{"formula": "monoclinic In2MoO6", "sg": "#15", "xc": "r²SCAN+rVV10", "average volume per atom [Å³ per atom]": 12}
{"formula": "trigonal Zn2InCrS5", "sg": "#156", "xc": "r²SCAN+rVV10", "average volume per atom [Å³ per atom]": 20}